Calculations on ZrCl4 adsorbed on bare TiN(100) (1.16 nm² cell) with transition-state theory on r²SCAN+rVV10 (remark: not checked against measurements) yield an Arrhenius activation energy Ea,des for desorption of the intact molecule, T = 250 °C of 3.75 eV, a log10(A_des / s⁻¹) for molecular desorption at 250 °C of 18.5, a log10 of the molecular desorption rate constant in s⁻¹ at 150 °C of -26.2, a log10 of the molecular desorption rate constant in s⁻¹ at 250 °C of -17.6, a log10 of the molecular desorption rate constant in s⁻¹ at 350 °C of -11.9 and a log10 of the molecular desorption rate constant in s⁻¹ at 450 °C of -7.7.
Calculations on Au on Ga's site in zinc-blende GaAs (F-43m) (charge -2, no free-carrier scattering, 1e20 defects/cm³) with PBEsol (partly with r²SCAN force constants) + T-matrix and Boltzmann transport (remark: the same calculation in r2SCAN missed its lab check on dopants that give free carriers; the defect's scattering is probably a little low; from a small supercell, whose images affect the defect strongly) yield an avg. phonon-defect scattering rate (ΔIFC only, f = 0.5 THz) of 0.029 ns⁻¹, an avg. phonon-defect scattering rate (ΔIFC only, f = 1 THz) of 0.87 ns⁻¹, an avg. phonon-defect scattering rate (ΔIFC only, f = 1.5 THz) of 81 ns⁻¹, an avg. phonon-defect scattering rate (ΔIFC only, f = 2 THz) of 51 ns⁻¹, an avg. phonon-defect scattering rate (ΔIFC only, f = 3 THz) of 54 ns⁻¹ and an avg. phonon-defect scattering rate (ΔIFC only, f = 4 THz) of 4.3 ns⁻¹.
With HSE06-D3(BJ)//r²SCAN+rVV10, we obtain for the reaction BH2* → BH* + H* (decomposition of an adsorbed fragment; the group's H moves to a surface C atom that is bonded to its site) at two bonded surface atoms (Si-BH2 and bare C) on 4H-polytype SiC(11-20) otherwise covered by H (in-plane supercell area 1.07 nm²) (remark: r2SCAN+rVV10 missed its lab check on barriers; other bonds change too; the surface rearranged as it relaxed) a reaction barrier referenced to the starting point of the path of 1.93 eV and an Ea,rev of 1.07 eV.
Calculations on a vacuum-separated ZrO2 (011) slab containing 8 cation planes and constructed from the non-centrosymmetric orthorhombic structure (space group Pca2_1) (polar axis along c, 1×2 supercell, 1 O²⁻ transferred from the negative to the positive surface per 76 Å²) with r²SCAN+rVV10 (remark: the same calculation in HSE06 missed its lab check; the k-mesh can miss a band edge) yield a depth of the bulk valence band maximum below the vacuum level of the positive polar face of 6.28 eV and an ionisation potential from the bulk valence band maximum at the negatively polarised face of 6.51 eV.
Calculations on the 180° domain wall on (21-30) in wurtzite ZnO (an IDB* with a kink every 2½ cells, whose step moves those kinks, at +3% biaxial strain across the polar axis) with r²SCAN+rVV10 yield an average zinc bond length within a domain of 1.988 Å, a mean bond length dav of Zn in the domain-wall layer of 1.991 Å and a mean Zn bond length at the transition state for domain-wall motion of 1.998 Å.
With rev-vdW-DF2, we obtain for SiCl2 on Si-precovered Rh(211) (23.4 Si/nm²) (slab cell with a surface area of 1.07 nm²) (remark: this method missed its lab check on clean surfaces; the surface itself rearranges; the layer rearranges into a lower form than its reference; an adsorbed state may be short-lived; the layer has a lower arrangement that the search missed) a binding energy to the surface (negative if bound) of -0.61 eV and an adsorption energy difference from the bare surface (positive if weaker) of 3.25 eV.
With a collision-limit estimate on r²SCAN-D4//PBE0-D3(BJ) with Lindemann falloff, we obtain for the gas-phase reaction Ni(acac)2 → Ni(acac) + acac (acac: acetylacetonate) (remark: not checked against measurements; the program warned about an electronic state; a ground state's spin is unsure) a log10 of the upper limit to the rate constant in s⁻¹ at 300 °C in 100 Pa of N2 of -14.2.
Calculations on the reaction Ru(EtCp)* + H2 → RuH(EtCp)* + H* (with that H on an atom that held the fragment) on a-Ta2O5 with chemisorbed Ru(EtCp) (OH: 4.7 nm⁻², bound through O, formed from Ru(EtCp)2 + O-H* with EtCpH released) (surface cell area 1.27 nm², p = 10 Pa) with transition-state theory on ωB97M-V//r²SCAN+rVV10 (remark: not checked against measurements; one patch of a glass that a learned potential made; the slab has a lower form) yield a log10 of the reverse rate constant in s⁻¹ at 250 °C of 7.7.